First-principles data

SOGGA predicts that NbCoP (P-62m) has a volume per atom of 12.4 Å³/atom.